DFT results

| Compound | Symmetry | System | Functional | Remark | Result |
|---|---|---|---|---|---|
| gas-phase dissociation AlMe2(hmds) → AlMe2 + hmds | - | hmds: bis(trimethylsilyl)amido | r2SCAN-D4//ωB97X-D3(BJ) | not checked against measurements | BDE(0 K) 4.59 eV |
| BP | F-43m | cleavage on the (100) plane, cut between atomic planes 1.13 Å apart, with P outermost on one side and B on the other, reconstructed in a cell of 3.21 × 6.41 Å | HSE06 on r2SCAN geometries | not checked against measurements; may depend on the slab's thickness | relaxed cleavage energy (sum over both faces, most stable structure found in r2SCAN) 4.99 J m⁻² |
| Ti2AlC | P63/mmc | MAX-phase structure, in shear on (10-10) along [-12-10], other stresses relaxed | r2SCAN | - | E_strain at shear strain γ = 21% 219.2 meV atom⁻¹; E_strain at shear strain γ = 22.8% 250.0 meV atom⁻¹; E_strain at shear strain γ = 24.5% 280.1 meV atom⁻¹ |
| B_Si at the (211) twin boundary in C11b MoSi₂ | - | substituting for Si 1.2 Å from the boundary plane, one solute atom per 0.85 nm² | r2SCAN | not checked against measurements | energy change on moving the solute from a substitutional site in bulk MoSi₂ to the segregation site -0.46 eV |